First-principles data

Task: estimate the transition-state theory with Eckart tunneling on ωB97M-V//ωB97X-D3(BJ) result for the gas-phase ligand exchange PtH(CH3)2Cp + SiH4 → PtH2(CH3)Cp + SiH3CH3 (remark: not checked against measurements).
Answer: log10 of the rate constant in cm³ molecule⁻¹ s⁻¹ (100 °C, high-pressure limit) -41.4, log10 of the rate constant in cm³ molecule⁻¹ s⁻¹ (200 °C, high-pressure limit) -35.7, log10 of the rate constant in cm³ molecule⁻¹ s⁻¹ (300 °C, high-pressure limit) -31.9 and log10 of the rate constant in cm³ molecule⁻¹ s⁻¹ (400 °C, high-pressure limit) -29.2

Task: estimate the transition-state theory with Eckart tunneling on PW6B95-D3(BJ)//ωB97X-D3(BJ) result for the gas-phase reaction Ir(Me-amd)(CO)2 + HCOOH → Ir(HCOO)(CO)2 + HMe-amd (HMe-amd: N,N'-dimethylacetamidine, Me-amd: N,N'-dimethylacetamidinate) (remark: the same calculation in ωB97M-V missed its lab check on rates).
Answer: log10 of the rate constant in cm³ molecule⁻¹ s⁻¹ (100 °C, high-pressure limit) -20.5, log10 of the rate constant in cm³ molecule⁻¹ s⁻¹ (200 °C, high-pressure limit) -19.5, log10 of the rate constant in cm³ molecule⁻¹ s⁻¹ (300 °C, high-pressure limit) -18.8 and log10 of the rate constant in cm³ molecule⁻¹ s⁻¹ (400 °C, high-pressure limit) -18.2

Task: estimate the transition-state theory with Eckart tunneling on r2SCAN-D4//ωB97X-D3(BJ) result for the gas-phase protolysis SiH(CH3)2(OCH3) + CH3OH → SiH(CH3)(OCH3)2 + CH4 (remark: the same calculation in ωB97M-V missed its lab check on rates).
Answer: log10 of the rate constant in cm³ molecule⁻¹ s⁻¹ (100 °C, high-pressure limit) -35.0, log10 of the rate constant in cm³ molecule⁻¹ s⁻¹ (200 °C, high-pressure limit) -30.8, log10 of the rate constant in cm³ molecule⁻¹ s⁻¹ (300 °C, high-pressure limit) -28.0 and log10 of the rate constant in cm³ molecule⁻¹ s⁻¹ (400 °C, high-pressure limit) -26.0

Q: What does transition-state theory with Eckart tunneling on PW6B95-D3(BJ)//ωB97X-D3(BJ) give for the gas-phase ligand exchange Ti(CH3)Cl3 + Al(C2H5)3 → Ti(C2H5)Cl3 + Al(C2H5)2(CH3) (remark: not checked against measurements)?
A: The log10 of the rate constant in cm³ molecule⁻¹ s⁻¹ (100 °C, high-pressure limit) is -16.9, the log10 of the rate constant in cm³ molecule⁻¹ s⁻¹ (200 °C, high-pressure limit) is -16.8, the log10 of the rate constant in cm³ molecule⁻¹ s⁻¹ (300 °C, high-pressure limit) is -16.7 and the log10 of the rate constant in cm³ molecule⁻¹ s⁻¹ (400 °C, high-pressure limit) is -16.6.

Task: estimate the transition-state theory with Eckart tunneling on PBE0-D3(BJ)//ωB97X-D3(BJ) (ωB97X-V for some structures) result for the gas-phase silylation Ni(tmeda)Cl2 + SiHCl3 → Ni(SiCl3)(tmeda)Cl + HCl (tmeda: tetramethylethylenediamine) (remark: not checked against measurements).
Answer: log10 of the rate constant in cm³ molecule⁻¹ s⁻¹ (100 °C, high-pressure limit) -30.5, log10 of the rate constant in cm³ molecule⁻¹ s⁻¹ (200 °C, high-pressure limit) -27.3, log10 of the rate constant in cm³ molecule⁻¹ s⁻¹ (300 °C, high-pressure limit) -25.3 and log10 of the rate constant in cm³ molecule⁻¹ s⁻¹ (400 °C, high-pressure limit) -23.8

Q: What does transition-state theory with Eckart tunneling on PW6B95-D3(BJ)//ωB97X-D3(BJ) give for the gas-phase ligand exchange Mo(CH2CHCH2)Cp(CO)2 + AlI3 → MoCpI(CO)2 + Al(CH2CHCH2)I2 (remark: not checked against measurements)?
A: The log10 of the rate constant in cm³ molecule⁻¹ s⁻¹ (100 °C, high-pressure limit) is -24.4, the log10 of the rate constant in cm³ molecule⁻¹ s⁻¹ (200 °C, high-pressure limit) is -20.9, the log10 of the rate constant in cm³ molecule⁻¹ s⁻¹ (300 °C, high-pressure limit) is -19.5 and the log10 of the rate constant in cm³ molecule⁻¹ s⁻¹ (400 °C, high-pressure limit) is -18.9.

Q: What does transition-state theory with Eckart tunneling on PBE0-D3(BJ)//ωB97X-D3(BJ) give for the gas-phase abstraction Cu(P(CH3)3)(acac) + O → Cu(P(CH2)(CH3)2)(acac) + OH (acac: acetylacetonate) (remark: not checked against measurements; in ωB97M-V at 300 °C it's limited by collisions, so only an upper bound; overstated, as the saddle lies below the reactants; the pair may be trapped as a complex)?
A: The log10 of the rate constant in cm³ molecule⁻¹ s⁻¹ (100 °C, high-pressure limit) is -9.2, the log10 of the rate constant in cm³ molecule⁻¹ s⁻¹ (200 °C, high-pressure limit) is -9.2, the log10 of the rate constant in cm³ molecule⁻¹ s⁻¹ (300 °C, high-pressure limit) is -9.2 and the log10 of the rate constant in cm³ molecule⁻¹ s⁻¹ (400 °C, high-pressure limit) is -9.1.

Task: estimate the transition-state theory with Eckart tunneling on CCSD(T)//ωB97X-D3(BJ) result for Ta(CH3)(NH2)2Cl2 + NH3 → Ta(NH2)3Cl2 + CH4 (gas-phase protonolysis) (remark: the same calculation in ωB97M-V missed its lab check on rates; its basis overbinds saddles with such heavy atoms, so the barrier is probably too low).
Answer: log10 of the rate constant in cm³ molecule⁻¹ s⁻¹ (100 °C, high-pressure limit) -20.1, log10 of the rate constant in cm³ molecule⁻¹ s⁻¹ (200 °C, high-pressure limit) -19.0, log10 of the rate constant in cm³ molecule⁻¹ s⁻¹ (300 °C, high-pressure limit) -18.2 and log10 of the rate constant in cm³ molecule⁻¹ s⁻¹ (400 °C, high-pressure limit) -17.6

Task: estimate the transition-state theory with Eckart tunneling on PBE0-D3(BJ)//ωB97X-D3(BJ) result for the gas-phase protolysis Ir(MeCp)(cod) + N2H4 → Ir(NH2NH)(cod) + MeCpH (MeCpH: 1-methylcyclopentadiene, cod: 1,5-cyclooctadiene) (remark: the same calculation in ωB97M-V missed its lab check on rates).
Answer: log10 of the rate constant in cm³ molecule⁻¹ s⁻¹ (100 °C, high-pressure limit) -31.5, log10 of the rate constant in cm³ molecule⁻¹ s⁻¹ (200 °C, high-pressure limit) -27.9, log10 of the rate constant in cm³ molecule⁻¹ s⁻¹ (300 °C, high-pressure limit) -25.6 and log10 of the rate constant in cm³ molecule⁻¹ s⁻¹ (400 °C, high-pressure limit) -24.0

Task: estimate the transition-state theory with Eckart tunneling on PBE0-D3(BJ)//ωB97X-D3(BJ) result for the reaction Si(CH3)2(N(CH3)2)(OH)(g) + H2O(g) → Si(CH3)(N(CH3)2)(OH)2(g) + CH4(g) (remark: the same calculation in ωB97M-V missed its lab check on rates).
Answer: log10 of the rate constant in cm³ molecule⁻¹ s⁻¹ (100 °C, high-pressure limit) -38.0, log10 of the rate constant in cm³ molecule⁻¹ s⁻¹ (200 °C, high-pressure limit) -33.2, log10 of the rate constant in cm³ molecule⁻¹ s⁻¹ (300 °C, high-pressure limit) -30.0 and log10 of the rate constant in cm³ molecule⁻¹ s⁻¹ (400 °C, high-pressure limit) -27.7

Task: estimate the transition-state theory with Eckart tunneling on r2SCAN-D4//ωB97X-D3(BJ) result for the gas-phase abstraction Co(tmeda)Cl2 + OH → Co(CH3N(CH3)CH2CHN(CH3)CH3)Cl2 + H2O (tmeda: tetramethylethylenediamine) (remark: not checked against measurements; spin-contaminated; part of the path wasn't followed, so the barrier may be higher; a far lower saddle may exist).
Answer: log10 of the rate constant in cm³ molecule⁻¹ s⁻¹ (100 °C, high-pressure limit) -9.9, log10 of the rate constant in cm³ molecule⁻¹ s⁻¹ (200 °C, high-pressure limit) -10.5, log10 of the rate constant in cm³ molecule⁻¹ s⁻¹ (300 °C, high-pressure limit) -10.8 and log10 of the rate constant in cm³ molecule⁻¹ s⁻¹ (400 °C, high-pressure limit) -11.0

Q: What does transition-state theory with Eckart tunneling on CCSD(T)//ωB97X-D3(BJ) (ωB97X-V for some structures) give for WHBr4 + H2 → WH2Br3 + HBr (gas-phase protonolysis) (remark: the same calculation in ωB97M-V missed its lab check on rates; strong spin-orbit coupling is left out; its basis overbinds saddles with such heavy atoms, so the barrier is probably too low)?
A: The log10 of the rate constant in cm³ molecule⁻¹ s⁻¹ (100 °C, high-pressure limit) is -23.6, the log10 of the rate constant in cm³ molecule⁻¹ s⁻¹ (200 °C, high-pressure limit) is -21.1, the log10 of the rate constant in cm³ molecule⁻¹ s⁻¹ (300 °C, high-pressure limit) is -19.4 and the log10 of the rate constant in cm³ molecule⁻¹ s⁻¹ (400 °C, high-pressure limit) is -18.2.

Q: What does transition-state theory with Eckart tunneling on PW6B95-D3(BJ)//ωB97X-D3(BJ) give for SnClF3 + HF → SnF4 + HCl (gas-phase protonolysis) (remark: the same calculation in ωB97M-V missed its lab check on rates)?
A: The log10 of the rate constant in cm³ molecule⁻¹ s⁻¹ (100 °C, high-pressure limit) is -20.6, the log10 of the rate constant in cm³ molecule⁻¹ s⁻¹ (200 °C, high-pressure limit) is -19.1, the log10 of the rate constant in cm³ molecule⁻¹ s⁻¹ (300 °C, high-pressure limit) is -18.0 and the log10 of the rate constant in cm³ molecule⁻¹ s⁻¹ (400 °C, high-pressure limit) is -17.2.

Task: estimate the transition-state theory with Eckart tunneling on ωB97M-V//ωB97X-D3(BJ) result for the gas-phase oxygen transfer Rh(acac)(cod) + N2O → RhO(acac)(cod) + N2 (acac: acetylacetonate, cod: 1,5-cyclooctadiene) (remark: this method missed its lab check on rates; needs a change of spin, so may be far slower; a far lower saddle may exist).
Answer: log10 of the rate constant in cm³ molecule⁻¹ s⁻¹ (100 °C, triplet path, high-pressure limit) -36.5, log10 of the rate constant in cm³ molecule⁻¹ s⁻¹ (200 °C, triplet path, high-pressure limit) -31.5, log10 of the rate constant in cm³ molecule⁻¹ s⁻¹ (300 °C, triplet path, high-pressure limit) -28.2 and log10 of the rate constant in cm³ molecule⁻¹ s⁻¹ (400 °C, triplet path, high-pressure limit) -25.9

Task: estimate the transition-state theory with Eckart tunneling on ωB97M-V//ωB97X-D3(BJ) result for the gas-phase oxidative addition Ru(CH3)Cp(CO) + CH4 → RuH(CH3)2Cp(CO) (remark: this method missed its lab check on rates; one step's saddle wasn't found in DFT; may be far slower at low pressure).
Answer: log10 of the rate constant in cm³ molecule⁻¹ s⁻¹ (100 °C, high-pressure limit) -16.3, log10 of the rate constant in cm³ molecule⁻¹ s⁻¹ (200 °C, high-pressure limit) -15.8, log10 of the rate constant in cm³ molecule⁻¹ s⁻¹ (300 °C, high-pressure limit) -15.4 and log10 of the rate constant in cm³ molecule⁻¹ s⁻¹ (400 °C, high-pressure limit) -15.1

Task: estimate the transition-state theory with Eckart tunneling on r2SCAN-D4//ωB97X-D3(BJ) result for gas-phase MoO2Cl2 + CH3C(O)OH ⟶ MoO2(CH3C(O)O)Cl + HCl (remark: the same calculation in ωB97M-V missed its lab check on rates).
Answer: log10 of the rate constant in cm³ molecule⁻¹ s⁻¹ (100 °C, high-pressure limit) -17.1, log10 of the rate constant in cm³ molecule⁻¹ s⁻¹ (200 °C, high-pressure limit) -16.6, log10 of the rate constant in cm³ molecule⁻¹ s⁻¹ (300 °C, high-pressure limit) -16.3 and log10 of the rate constant in cm³ molecule⁻¹ s⁻¹ (400 °C, high-pressure limit) -16.1

Task: estimate the transition-state theory with Eckart tunneling on ωB97M-V//ωB97X-D3(BJ) result for the oxidative addition of CH3OH to Ir(hfac)(CO)2 in the gas phase, giving IrH(CH3O)(hfac)(CO)2 (hfac: hexafluoroacetylacetonate) (remark: this method missed its lab check on rates; may be far slower at low pressure).
Answer: log10 of the rate constant in cm³ molecule⁻¹ s⁻¹ (100 °C, high-pressure limit) -35.6, log10 of the rate constant in cm³ molecule⁻¹ s⁻¹ (200 °C, high-pressure limit) -31.2, log10 of the rate constant in cm³ molecule⁻¹ s⁻¹ (300 °C, high-pressure limit) -28.3 and log10 of the rate constant in cm³ molecule⁻¹ s⁻¹ (400 °C, high-pressure limit) -26.2

Task: estimate the transition-state theory with Eckart tunneling on PW6B95-D3(BJ)//ωB97X-D3(BJ) result for the gas-phase protolysis Ti(CH3)2Cp2 + HI → Ti(CH3)2CpI + CpH (remark: the same calculation in ωB97M-V missed its lab check on rates).
Answer: log10 of the rate constant in cm³ molecule⁻¹ s⁻¹ (100 °C, high-pressure limit) -28.6, log10 of the rate constant in cm³ molecule⁻¹ s⁻¹ (200 °C, high-pressure limit) -25.4, log10 of the rate constant in cm³ molecule⁻¹ s⁻¹ (300 °C, high-pressure limit) -23.3 and log10 of the rate constant in cm³ molecule⁻¹ s⁻¹ (400 °C, high-pressure limit) -21.8

Q: What does transition-state theory with Eckart tunneling on PBE0-D3(BJ)//ωB97X-D3(BJ) give for the gas-phase reaction of the iridium amidinate complex Ir(Me-amd)(CO)2 with NH2 to form Ir(CH3NC(CH2)NCH3)(CO)2 and NH3 (Me-amd: N,N'-dimethylacetamidinate) (remark: not checked against measurements)?
A: The log10 of the rate constant in cm³ molecule⁻¹ s⁻¹ (100 °C, high-pressure limit) is -14.8, the log10 of the rate constant in cm³ molecule⁻¹ s⁻¹ (200 °C, high-pressure limit) is -14.6, the log10 of the rate constant in cm³ molecule⁻¹ s⁻¹ (300 °C, high-pressure limit) is -14.3 and the log10 of the rate constant in cm³ molecule⁻¹ s⁻¹ (400 °C, high-pressure limit) is -14.1.

Task: estimate the transition-state theory with Eckart tunneling on CCSD(T)//ωB97X-D3(BJ) result for AlH(CH3)2 + (CH3)2NNH2 → Al(CH3N(CH3)NH)(CH3)2 + H2 (protonolysis, gas phase) (remark: the same calculation in ωB97M-V missed its lab check on rates).
Answer: log10 of the rate constant in cm³ molecule⁻¹ s⁻¹ (100 °C, high-pressure limit) -15.8, log10 of the rate constant in cm³ molecule⁻¹ s⁻¹ (200 °C, high-pressure limit) -15.7, log10 of the rate constant in cm³ molecule⁻¹ s⁻¹ (300 °C, high-pressure limit) -15.5 and log10 of the rate constant in cm³ molecule⁻¹ s⁻¹ (400 °C, high-pressure limit) -15.4

Task: estimate the transition-state theory with Eckart tunneling on PW6B95-D3(BJ)//ωB97X-D3(BJ) result for the gas-phase ligand exchange Ir(acac)3 + AlH3 → IrH(acac)2 + AlH2(acac) (acac: acetylacetonate) (remark: not checked against measurements; in ωB97M-V at 300 °C it's limited by collisions, so only an upper bound; part of the path wasn't followed, so the barrier may be higher; a far lower saddle may exist; overstated, as the saddle lies below the reactants).
Answer: log10 of the rate constant in cm³ molecule⁻¹ s⁻¹ (100 °C, high-pressure limit) -9.4, log10 of the rate constant in cm³ molecule⁻¹ s⁻¹ (200 °C, high-pressure limit) -9.3, log10 of the rate constant in cm³ molecule⁻¹ s⁻¹ (300 °C, high-pressure limit) -9.4 and log10 of the rate constant in cm³ molecule⁻¹ s⁻¹ (400 °C, high-pressure limit) -9.7

Task: estimate the transition-state theory with Eckart tunneling on ωB97M-V//ωB97X-D3(BJ) result for the gas-phase oxidative addition Mo(CO)5 + H2S → MoH(SH)(CO)5 (remark: this method missed its lab check on rates; overstated, as the saddle lies below the reactants; may be far slower at low pressure).
Answer: log10 of the rate constant in cm³ molecule⁻¹ s⁻¹ (100 °C, high-pressure limit) -13.0, log10 of the rate constant in cm³ molecule⁻¹ s⁻¹ (200 °C, high-pressure limit) -12.9, log10 of the rate constant in cm³ molecule⁻¹ s⁻¹ (300 °C, high-pressure limit) -12.9 and log10 of the rate constant in cm³ molecule⁻¹ s⁻¹ (400 °C, high-pressure limit) -12.8

Q: What does transition-state theory with Eckart tunneling on PBE0-D3(BJ)//ωB97X-D3(BJ) give for the vapor-phase conversion of Al(C2H5)3 and CF3 into Al(C2H4)(C2H5)2 and CHF3 by an abstraction mechanism?
A: The log10 of the rate constant in cm³ molecule⁻¹ s⁻¹ (100 °C, high-pressure limit) is -15.8, the log10 of the rate constant in cm³ molecule⁻¹ s⁻¹ (200 °C, high-pressure limit) is -15.6, the log10 of the rate constant in cm³ molecule⁻¹ s⁻¹ (300 °C, high-pressure limit) is -15.4 and the log10 of the rate constant in cm³ molecule⁻¹ s⁻¹ (400 °C, high-pressure limit) is -15.2.

Q: What does transition-state theory with Eckart tunneling on PW6B95-D3(BJ)//ωB97X-D3(BJ) give for the gas-phase ligand exchange InF3 + SiH2Cl2 → InHF2 + SiHCl2F (remark: not checked against measurements; overstated, as the saddle lies below the reactants)?
A: The log10 of the rate constant in cm³ molecule⁻¹ s⁻¹ (100 °C, high-pressure limit) is -12.9, the log10 of the rate constant in cm³ molecule⁻¹ s⁻¹ (200 °C, high-pressure limit) is -13.2, the log10 of the rate constant in cm³ molecule⁻¹ s⁻¹ (300 °C, high-pressure limit) is -13.4 and the log10 of the rate constant in cm³ molecule⁻¹ s⁻¹ (400 °C, high-pressure limit) is -13.6.